| Formula | System | Method | Remark | Result |
|---|---|---|---|---|
| (001) surface of SnF₄ | ligand transfer F* + BCl3 → Cl* + BFCl2, which hands Cl to a top Sn atom (originally bonded to 6 F; already with 1 Cl in place of as many F), lateral cell area of 1.65 nm² | RPBE//r²SCAN+rVV10 | r2SCAN+rVV10 missed its lab check on barriers; the product has a lower form | effective activation energy Ea,eff (largest uphill climb from any state to a later one, desorption included) 1.22 eV |
| inward diffusion of F on Mo/Si-terminated MoSi₂ (110) (tetragonal) | the most weakly bound atom of an adsorbed layer of 5.6 F atoms/nm² (3 per cell), with the others left on the surface, from its most stable site on the surface to that 2.15 to 4.3 Å deep | RPBE on rescaled rev-vdW-DF2 geometries | not checked against measurements; a lower route may have been missed; the saddle leads to a state with a displaced host atom | overall energy barrier without zero-point correction 5.31 eV |
| inward diffusion of C at the Si-terminated (021) face of the C49 phase of TiSi₂ | axes a < c < b, 1.2 C atoms/nm², from its most stable site on the surface to that up to 2.37 Å deep | BEEF-vdW on rescaled rev-vdW-DF2 geometries | not checked against measurements; the real surface would probably be partly covered by its own adatoms | overall energy barrier without zero-point correction 1.60 eV |
| outward migration of hydrogen at the Al/Ru-terminated (110) surface of RuAl | surface coverage of 10.5 H atoms per nm², 8 per supercell, most weakly adsorbed atom going from its most favorable site no deeper than 2.15 Å to its most favorable surface site, the rest left on the surface | r²SCAN+rVV10 on rescaled rev-vdW-DF2 geometries | not checked against measurements; the slab may have a lower magnetic state | overall energy barrier without zero-point correction 0.09 eV |
| (110) surface of ZnF₂ | ligand transfer F* + AlCl(CH3)2 → CH3* + AlFCl(CH3), which hands CH3 to a top Zn atom (originally bonded to 5 F; already with 1 CH3 in place of as many F), lateral cell area of 1.65 nm² | r²SCAN+rVV10 | this method missed its lab check on barriers; a higher saddle may lie on the way; a lower path may exist; other bonds change too; the barrier may be largely the molecule's release from another site; the ligand ends on another atom | effective activation energy Ea,eff (largest uphill climb from any state to a later one, desorption included) 2.22 eV |
| slab of AlN(0001) with H₂O on one quarter of the topmost Al atoms and OH on all the others | etch step *Al + *OH + HCl(g) + H2O(g) → *Al-Cl + H2O(g) + H2O(g) (HCl turning OH into H2O, with H2O as the proton's relay), periodic slab with a lateral area of 1.00 nm² | rev-vdW-DF2//r²SCAN+rVV10 | not checked against measurements; a better way to the gas may need less; a higher saddle may lie on the way; a lower path may exist; other bonds change too; the polar slab has an unscreened field; the saddle covers only a later part of the step; the surface is metastable, as it has a lower form | largest forward energy span between any two states of the reaction profile, including desorption 3.22 eV |
| ScF₃(100) at its fivefold site | ligand transfer F* + AlCl(CH3)2 → CH3* + AlFCl(CH3), which hands CH3 to a top Sc atom (originally bonded to 5 F; already with 2 CH3 in place of as many F), lateral cell area of 1.62 nm² | HSE06-D3(BJ)//r²SCAN+rVV10 | r2SCAN+rVV10 missed its lab check on barriers; a lower path may exist; other bonds change too; the product has a lower form | effective activation energy Ea,eff (largest uphill climb from any state to a later one, desorption included) 3.91 eV |
| OH-terminated α-cristobalite SiO₂(101), 4.9 single SiOH/nm² | reaction O-Ru(C5H5)* + N2H4 → O-Ru(NHNH2)* + CpH (co-reactant's ligand exchange; following O-H* + RuCp2 → O-Ru(C5H5)* + CpH; the grafted Ru is bonded to one O and one OH of the surface), 1.63 nm² slab cell | RPBE//r²SCAN+rVV10 | r2SCAN+rVV10 missed its lab check on barriers; a spin crossing wasn't calculated; the path ends above the lowest product, and the step's own rise may be far lower | maximum uphill energy along the full pathway through desorption, from any state to any later one 3.01 eV |
| adsorbate-free RuO₂(110) | etch step *Ru + *OH + HCl(g) → *Ru-Cl + H2O(g) (HCl turning OH into H2O; once the site has reacted with 1 HCl), lateral cell area of 1.18 nm² | RPBE//r²SCAN+rVV10 | not checked against measurements; a better way to the gas may need less; its electronic state is in doubt; no saddle was found; r2SCAN+rVV10's magnetism here may be an artefact | effective activation energy Ea,eff (largest uphill climb from any state to a later one, desorption included) 1.44 eV |
| hydrogen-passivated (2×1) reconstruction of the germanium (001) surface, outside the reaction site | reaction B2H6(g) → BH3* + BH3(g) (dissociative adsorption; one BH3 stays on the Ge atom) at the two atoms of one dimer (bare Ge and bare P), 2.56 nm² slab cell | r²SCAN+rVV10 | this method missed its lab check on barriers; a lower path may exist; no saddle was found; the path ends above the lowest product, and the step's own rise may be far lower | maximum uphill energy along the full pathway through desorption, from any state to any later one 1.52 eV |
| penetration of atomic oxygen into the aluminum-terminated (100) surface of NiAl | 1.5 O/nm², most stable site at depth ≤ 2.15 Å → most stable site at 2.15–4.3 Å depth | rev-vdW-DF2 | not checked against measurements | overall energy barrier without zero-point correction 0.60 eV; zero-point energy correction to the barrier -0.01 eV; attempt frequency at 300 °C 6.4e+12 s⁻¹ |
| (100)-oriented β-ZrF₄ surface | ligand transfer F* + SiHCl(CH3)2 → Cl* + SiHF(CH3)2, which hands Cl to a top Zr atom (originally bonded to 6 F), lateral cell area of 1.54 nm² | RPBE//r²SCAN+rVV10 | r2SCAN+rVV10 missed its lab check on barriers; a more strongly bound state lies off this path | effective activation energy Ea,eff (largest uphill climb from any state to a later one, desorption included) 1.10 eV |